Calculated properties

Q: What does r2SCAN give for Al at the (11-21)[1-100] symmetric tilt grain boundary in hcp Ru (substituting for Ru, 2.39 solute atoms per nm²)?
A: The shortest Al-Ru distance is 2.51 Å, the Bader charge of the Al solute is 2.05 e and the expansion normal to the boundary, relative to the clean one is -0.01 Å.

Task: estimate the harmonic transition-state theory on rev-vdW-DF2 result for *SiH₂F₂ → *SiHF₂ + *H over Mo(321) (remark: this method missed its lab check on barriers; it probably has a faster way to split).
Answer: log10 of the forward rate constant in s⁻¹ (200 °C) 13.0, log10 of the forward rate constant in s⁻¹ (300 °C) 13.0, log10 of the forward rate constant in s⁻¹ (400 °C) 13.0, log10 of the backward rate constant in s⁻¹ (300 °C, per site at unit coverages) 6.0 and log10 of the reaction probability per collision from the gas (300 °C) 0.0

Task: estimate the PBEsol on r2SCAN geometries result for a-SiOC with 9% C and no H, with a single La interstitial (charge 0, mean over cells' lowest sites) (remark: not checked against measurements; the glass is a bond-switching model).
Answer: solution energy (against bulk La) -0.33 eV and solution energy (against a free La atom) -5.07 eV

Task: estimate the DLPNO-CCSD(T)/CBS//B3LYP-D4 plus ωB97M-V/SMD solvation result for the aqueous reaction HCl + [Si(OH)3(OIn(OH)3)]⁻ → Si(OH)4 + [InCl(OH)3]⁻ (undissociated molecules at 1 mol/L in pure water, no explicit solvent) (remark: checked against only a few measurements).
Answer: Gibbs energy of reaction at 25 °C -74.4 kJ/mol

Task: estimate the rev-vdW-DF2 with HSE06 band edges result for the point defect C_Al in α-aluminium oxide (with the pure elements as reservoirs) (remark: not checked against measurements).
Answer: formation energy with Fermi level in mid gap 8.76 eV and most stable charge with Fermi level in mid gap 1 e

Q: What does r2SCAN give for an O atom (bonded to 1 Ga and 3 Zn; 2.99 Å from the defect) at an O vacancy holding one H (charge -1; as H on metal; the missing O was bonded to 1 Ga and 3 Zn; nearest metals Ga at 1.7 Å, Zn at 2.0 Å, Zn at 2.5 Å, Zn at 2.6 Å and Zn at 3.3 Å) in amorphous indium gallium zinc oxide with an atomic ratio of In:Ga:Zn = 1:1:4 (remark: such values missed their lab check; a learned potential made the glass; it may ionize in a larger cell; metals trap two of the electrons, and in HSE06 such forms are almost never as stable as charge +1; includes a lasting rearrangement of the glass)?
A: The quadrupole coupling C_Q of ¹⁷O is 2.87 MHz and the field-gradient asymmetry η is 0.82.

Q: What does r2SCAN+rVV10 give for the removal of one surface atom as SiH(g) on Si(111) slab with H surface coverage of 1.3 atoms per square nanometre, built from the bare (2×2) surface with adatoms and rest atoms (1.53 nm² cell) (remark: not checked against measurements; an upper bound)?
A: The removal energy (at the easiest site found, with any ligands taken from the surface) is 6.65 eV.

Task: estimate the rev-vdW-DF2 on r2SCAN+rVV10 geometries result for the reaction Si-O + H2O → Si-OH + H-O of one molecule with one Si-O bond in low-density a-SiO₂ (at one 1.63 Å bond picked as typical, with the attacked Si bonded to 4 O, and the leaving O to 2 Si at an angle of 127° to the bond) (remark: the same calculation in r2SCAN+rVV10 missed its lab check on reaction energies; the glass is a bond-switching model; other bonds change too).
Answer: reaction energy (from the free gas and the empty glass, negative if favourable) 0.50 eV

Task: estimate the r2SCAN+rVV10 result for wurtzite AlN with Mg on 16.7% of the cation sites and Hf on 16.7% of the cation sites ((0001) film at -3% biaxial strain, one quasi-random Al32Mg8Hf8N48 cell) (remark: this method missed its lab check).
Answer: electromechanical coupling kt² 7.2 %

Task: estimate the HSE06 ΔSCF on r2SCAN+rVV10 geometries result for a C atom (bonded to 3 H and Al; one of 2 alike) of intact adsorbed AlHMe2 on Si₃N₄(0001) (β phase, NH₂: 6.0 nm⁻², NH: 6.0 nm⁻²) (coverage 0.67 per nm²) (remark: its lab check passed, but had no case like this).
Answer: core-level C 1s binding energy (from the vacuum level of the adsorbate-free surface, calibrated to one measured line) 287.16 eV

Task: estimate the rev-vdW-DF2 result for cyclo-CH₂CHCHCHCHCH adsorbed on Rh(111) (remark: this method missed its lab check).
Answer: formation energy (against CH4(g) and H2(g)) 4.05 eV

Q: What does PBEsol ΔSCF on r2SCAN+rVV10 geometries give for an O atom (bonded to H and O, and to Si of the surface) of intact adsorbed H2O2 on clean (010)-oriented NiSi surface (Pnma convention, b shorter than a and c) (coverage 0.89 per nm²) (remark: not checked against measurements; the thin slab distorts; the surface is metastable, as it has a lower form; at best metastable, as a reacted form is lower)?
A: The core-level O 1s binding-energy shift (relative to O bonded to H and O in gaseous H2O2, after adding the adsorbate-free surface's work function) is -2.63 eV.

Task: estimate the PBE0-D3(BJ)//ωB97X-D3(BJ) result for electron-impact dissociative attachment of SeBr₂ gas forming SeBr and Br⁻ (remark: not checked against measurements).
Answer: thermochemical threshold energy at 0 K -1.21 eV

Task: estimate the rev-vdW-DF2 result for a heterostructure of monolayer WS₂ on polar monolayer CuGaP₂Se₆ (2×2 on 1×1 cells, the polar layer strained to fit, the polar layer's dipole towards WS2, which lies on its side with the Cu) (remark: not checked against measurements).
Answer: valence band offset (WS2's edge minus the polar layer's) -0.282 eV, valence band edge of WS2 relative to the vacuum below the polar layer -6.175 eV, conduction band offset (WS2's edge minus the polar layer's) 0.661 eV and conduction band edge of WS2 relative to the vacuum below the polar layer -4.282 eV

Q: What does PBEsol + transition-state theory with r2SCAN vibrations give for orthorhombic LuSi (lutetium monosilicide) (#63) (stoichiometric crystal) (remark: the same calculation in r2SCAN missed its lab check on diffusion in compounds; a lower path may exist)?
A: The Arrhenius activation energy at 300 °C of the net-transport (not tracer) diffusivity of Lu (along b) is 5.19 eV, the log10 of the net-transport (not tracer) diffusivity of Lu in cm²/s at 100 °C (along b) is -69.6, the log10 of the net-transport (not tracer) diffusivity of Lu in cm²/s at 300 °C (along b) is -45.1 and the log10 of the net-transport (not tracer) diffusivity of Lu in cm²/s at 400 °C (along b) is -38.3.

Task: estimate the r2SCAN result for rock salt ZnO with Li on 8.33% of the cation sites and In on 8.33% of the cation sites (stress-free, one quasi-random Zn40Li4In4O48 cell) (remark: the same calculation in r2SCAN+rVV10 missed its lab check).
Answer: energy relative to the wurtzite phase 114.0 meV per formula unit